PbHgSSe (space group P2/m) by DFT-r2SCAN → average of the 6 shortest interatomic distances from the Hg site 2.931 Å
ordered HgS0.4Se0.2Te0.4 (space group C2/m) by DFT-r2SCAN → average of the 6 shortest interatomic distances from the Hg site 2.921 Å